First-principles data

adsorbate-free amorphous HfO₂, tetrakis(tert-butoxo)hafnium adsorbed, 1.19 nm² cell by HSE06-D3(BJ)//r2SCAN+rVV10 (remark: not checked against measurements; crowded by its periodic images; one patch of a glass that a learned potential made) -> molecular adsorption energy (negative if bound) -3.89 eV
methylated amorphous SiO2 (a model of SiOCH), with 2.8 Si-CH3 and 1.4 OH per nm², reaction O-H* + Si(OH)(OtBu)3 → O-Si(OH)(OtBu)2* + tBuOH (Si(OH)(OtBu)3 = tris(tert-butoxy)(hydroxy)silane) at a full inhibitor layer of (dimethylamino)trimethylsilane (bound by SiMe3(NMe2) + H* → SiC3H9* + C2H7N; 0.7 per nm²), 1.45 nm² cell by r2SCAN+rVV10 (remark: one patch of a glass that a learned potential made; the slab may have a lower form) -> Bader charge of the reacting H atom at the transition state 0.66 e, Bader charge of the reacting Si atom at the transition state 3.32 e
clean W(110), reaction MoCl5 → MoCl4* + Cl* at a full inhibitor layer of imidazole (bound by imidazole → C3H3N2* + ½ H2; 6.1 per nm²), less one molecule per cell,, 1.48 nm² cell, gas at 10 Pa by transition-state theory on optB88-vdW//r2SCAN+rVV10 (remark: not checked against measurements; each molecule is taken to wait as the bound ion; the adsorbed precursor is ionized, so this holds only at about one per cell; the inhibitors move aside, over an unknown barrier; with estimated vibrations) -> log10 of the forward rate per site in s⁻¹, ignoring the reverse reaction (400 °C) 4.1
clean Ru(0001), reaction [C2H4S2]H* + Hf(NMe2)4 → [C2H4S2]Hf(NMe2)3* + HNMe2 (Hf(NMe2)4 = tetrakis(dimethylamido)hafnium) at a full inhibitor layer of 1,2-ethanedithiol (bound by ethanedithiol → C2H5S2* + ½ H2; 3.2 per nm²), less one molecule per cell,, 1.57 nm² cell, gas at 10 Pa by transition-state theory on r2SCAN+rVV10 (remark: not checked against measurements; with estimated vibrations) -> log10 of the net rate per site in s⁻¹, ignoring competing reactions (150 °C) 4.0, log10 of the net rate per site in s⁻¹, ignoring competing reactions (250 °C) 2.3, log10 of the net rate per site in s⁻¹, ignoring competing reactions (350 °C) 0.9
bare TiN(100), reaction C8H17S* → C8H16 + SH* at a full inhibitor layer of 1-octanethiol (bound by OctSH → C8H17S* + ½ H2; 5.6 per nm²), 1.78 nm² cell by r2SCAN+rVV10 (remark: this method missed its lab check on layers' densities and losses) -> activation barrier 3.10 eV, reaction energy (to the adsorbed products) 1.40 eV, reaction energy (to the separated products) 2.05 eV, desorption energy of the gaseous product 0.66 eV
clean Cu(100), reaction MoCl5 → MoCl4* + Cl* at a full inhibitor layer of butanethiol (bound by BuSH → C4H9S* + ½ H2; 5.9 per nm²), less one molecule per cell,, 1.01 nm² cell by r2SCAN+rVV10 (remark: not checked against measurements; includes a rearrangement of the surface; the inhibitors move aside, over an unknown barrier; the reference layer relaxed to a lower form) -> reaction energy (from the separated reactants to the adsorbed products) -2.26 eV